Computed values

With r2SCAN meta-GGA, we obtain for H at an interstitial site in amorphous In-Ga-Zn oxide (In:Ga:Zn = 2:1:3 at. ratio) (mean over samples) (remark: a learned potential made the glass; the activation energy is too high, to judge by measurements) a minimax barrier for long-range diffusion starting at the lowest-energy site, charge state +1 of 1.34 eV.

With DD-PBE0, we obtain for hydrogen interstitial (H_i) in amorphous In-Zn oxide with In:Zn = 1:2 (156-atom sample no. 1) (remark: a learned potential made the glass; the activation energy is too high, to judge by measurements) a minimax barrier for long-range diffusion starting at the lowest-energy site, charge state +1 of 1.23 eV.

With DD-PBE0, we obtain for O-site vacancy in 1:2 In:Ga amorphous oxide (cation atomic ratio) (180-atom sample no. 8) (remark: a learned potential made the glass; not checked against measurements; corrected for the glass's own relaxation; a lower path may be missing) a minimax barrier for long-range diffusion starting at the lowest-energy site, charge state +2 of 2.06 eV.

With DD-PBE0, we obtain for vacant O site in amorphous InGaZnO4 (3 K/ps quench) (168-atom sample no. 4) (remark: a learned potential made the glass; not checked against measurements) a minimax barrier for long-range diffusion starting at the lowest-energy site, charge state +2 of 2.11 eV.

With HSE06 (relaxed in HSE06), we obtain for oxygen vacancy (V_O) in amorphous indium gallium zinc oxide with In:Ga:Zn = 1:3:2 (168-atom sample no. 8) (remark: a learned potential made the glass; not checked against measurements) a minimax barrier for long-range diffusion starting at the lowest-energy site, charge state +2 of 1.64 eV.

Calculations on interstitial H in amorphous Ga2O3 (180-atom sample no. 3) with HISS (remark: a learned potential made the glass; the activation energy is too high, to judge by measurements) yield a minimax barrier for long-range diffusion starting at the lowest-energy site, charge state +1 of 1.50 eV.

With HSE06 hybrid DFT, we obtain for O-site vacancy in 2:1 Ga:Zn amorphous oxide (cation atomic ratio) (168-atom sample no. 2) (remark: a learned potential made the glass; not checked against measurements) a minimax barrier for long-range diffusion starting at the lowest-energy site, charge state +2 of 1.69 eV.

Calculations on oxygen vacancy (V_O) in amorphous indium gallium zinc oxide with In:Ga:Zn = 1:2:1 (171-atom sample no. 2) with DD-PBE0 (remark: a learned potential made the glass; not checked against measurements; corrected for the glass's own relaxation) yield a minimax barrier for long-range diffusion starting at the lowest-energy site, charge state +2 of 1.25 eV.

Calculations on oxygen vacancy (V_O) in amorphous indium gallium zinc oxide with In:Ga:Zn = 1:3:6 (154-atom sample no. 1) with HSE06 hybrid DFT (remark: a learned potential made the glass; not checked against measurements) yield a minimax barrier for long-range diffusion starting at the lowest-energy site, charge state +2 of 1.78 eV.

With HISS, we obtain for H at an interstitial site in amorphous In-Ga-Zn oxide (In:Ga:Zn = 2:1:1 at. ratio) (171-atom sample no. 4) (remark: a learned potential made the glass; the activation energy is too high, to judge by measurements) a minimax barrier for long-range diffusion starting at the lowest-energy site, charge state +1 of 1.31 eV.

Calculations on hydrogen interstitial (H_i) in amorphous In-Ga oxide with In:Ga = 1:1 (180-atom sample no. 1) with HSE06 hybrid DFT (remark: a learned potential made the glass; the activation energy is too high, to judge by measurements) yield a minimax barrier for long-range diffusion starting at the lowest-energy site, charge state +1 of 1.42 eV.

Calculations on interstitial H in amorphous In-Zn oxide (In:Zn = 1:5) (150-atom sample no. 3) with HSE06 (relaxed in HSE06) (remark: a learned potential made the glass; the activation energy is too high, to judge by measurements) yield a minimax barrier for long-range diffusion starting at the lowest-energy site, charge state +1 of 1.26 eV.

With HISS, we obtain for interstitial H in amorphous Ga-Zn oxide (Ga:Zn = 1:1) (162-atom sample no. 7) (remark: a learned potential made the glass; the activation energy is too high, to judge by measurements) a minimax barrier for long-range diffusion starting at the lowest-energy site, charge state +1 of 1.43 eV.

Calculations on oxygen vacancy (V_O) in amorphous indium gallium zinc oxide with In:Ga:Zn = 4:1:1 (174-atom sample no. 2) with HISS (remark: a learned potential made the glass; not checked against measurements; corrected for the glass's own relaxation) yield a minimax barrier for long-range diffusion starting at the lowest-energy site, charge state +2 of 1.65 eV.